Calculated properties

Within PW91, a neutral S monovacancy (site 2 of 3) in a sheet of ZrSSe (24-atom cell) (remark: doubtful: the moment doesn't fit the electron count, so bands are partly filled on this k-mesh) is found to have a net spin moment of the cell of 1.261 μB and a largest spin moment on one atom of 0.211 μB.